Simulation summary

Calculations on the reaction Si-O + HCl → Si-Cl + H-O of one molecule with one Si-O bond in Si<sub>44</sub>O<sub>66</sub> model of amorphous SiOₓ with x = 1.5 (at one 1.66 Å bond picked for a low transition state, with the attacked Si bonded to 3 O and 1 Si, and the leaving O to 2 Si at an angle of 121° to the bond) with r²SCAN on r²SCAN+rVV10 geometries (remark: barely checked against measurements; the glass is a bond-switching model; probably about 0.2 eV too low, to judge by coupled cluster on molecules; a higher saddle may lie on the way) yield a ΔE‡ (relative to the separated gas molecule and glass) of 0.71 eV and an energy barrier relative to the most stable pre-reaction complex at the bond of 0.52 eV.

With rev-vdW-DF2 on r²SCAN+rVV10 geometries, we obtain for the reaction Si-O + CH3OH → Si-OCH3 + H-O of one molecule with one Si-O bond in Si<sub>2</sub>N<sub>2</sub>O in the amorphous state (at one 1.61 Å bond picked as typical, with the attacked Si bonded to 3 O and 1 N, and the leaving O to 2 Si at an angle of 114° to the bond) (remark: barely checked against measurements; a learned potential made the glass; probably about 0.2 eV too low, to judge by coupled cluster on molecules; the attacked bond doesn't fully break) a ΔE‡ (relative to the separated gas molecule and glass) of 3.80 eV and an energy barrier relative to the most stable pre-reaction complex at the bond of 2.06 eV.

Calculations on the reaction Se-Se + CH3OH → Se-OCH3 + H-Se of one molecule with one Se-Se bond in GeSe<sub>2</sub> in the amorphous state (at one 2.34 Å bond picked as typical, with the attacked Se bonded to 1 Se and 1 Ge, and the leaving Se to 1 Se and 1 Ge at an angle of 98° to the bond) with rev-vdW-DF2 on r²SCAN+rVV10 geometries (remark: barely checked against measurements; a learned potential made the glass; other bonds change too; probably about 0.2 eV too low, to judge by coupled cluster on molecules; counted from a lower form of the glass) yield a ΔE‡ (relative to the separated gas molecule and glass) of 1.60 eV.

Calculations on the reaction S-S + H2 → S-H + H-S of one molecule with one S-S bond in amorphous GeS2 (at one 2.05 Å bond picked for a low transition state and as typical, with the attacked S bonded to 1 S and 1 Ge, and the leaving S to 1 S and 1 Ge at an angle of 100° to the bond) with rev-vdW-DF2 on r²SCAN+rVV10 geometries (remark: barely checked against measurements; a learned potential made the glass; other bonds change too; probably about 0.2 eV too low, to judge by coupled cluster on molecules; includes a lasting rearrangement of the glass) yield a ΔE‡ (relative to the separated gas molecule and glass) of 1.96 eV.

Calculations on the reaction O-H* + AlCl3 → O-AlCl2* + HCl (first ligand exchange) on amorphous Ta<sub>2</sub>O<sub>5</sub> surface with an OH density of 4.7 nm⁻² (1.27 nm² cell) with rev-vdW-DF2//r²SCAN+rVV10 (remark: r2SCAN+rVV10 missed its lab check on barriers; a higher saddle may lie on the way; one patch of a glass that a learned potential made) yield a ΔE‡ measured from the infinitely separated reactants of -1.47 eV and a barrier for the back reaction out of an intermediate of 0.57 eV.

With r²SCAN+rVV10, we obtain for the reaction Si-CH3 + H2S → Si-SH + CH4 of one molecule with one Si-CH3 bond in porous organosilicate glass (SiCOH) with a CH3:Si ratio of 2:3 (Si<sub>27</sub>C<sub>18</sub>O<sub>45</sub>H<sub>54</sub> model) (mean over 3 typical bonds) (remark: barely checked against measurements; the glass is a bond-switching model; probably about 0.2 eV too low, to judge by coupled cluster on molecules) a ΔE‡ (relative to the separated gas molecule and glass) of 2.21 eV and an energy barrier relative to the most stable pre-reaction complex at the bond of 2.56 eV.

With RPBE//r²SCAN+rVV10, we obtain for the ligand transfer F* + SiBr4 → Br* + SiFBr3, which hands Br to a top In atom (originally bonded to 3 O and 3 F) on fluorinated (111)-oriented slab of bixbyite In<sub>2</sub>O<sub>3</sub> with 3.4 × 10¹⁴ fluorine atoms per cm² (1.78 nm² cell) (remark: r2SCAN+rVV10 missed its lab check on barriers; a higher saddle may lie on the way; a lower path may exist; the barrier may be largely the molecule's release from another site) a relative energy of the transition state, with the separated reactants as zero of 1.66 eV and an E<sub>a</sub>,rev (from the adsorbed products) of 2.04 eV.

Calculations on the etch step (*Ge)(*GeH)2GeI + I(g) → (*GeH)2GeI2 + *Ge• (I• breaking the Ge-Ge back bond) on Ge(110) with every top Ge atom bearing a single H (1.36 nm² cell) with rev-vdW-DF2//r²SCAN+rVV10 (remark: r2SCAN+rVV10 missed its lab check on barriers; semilocal DFT tends to lower or remove radicals' barriers; without the halogen atom's spin-orbit coupling) yield a relative energy of the transition state, with the separated reactants as zero of -0.41 eV.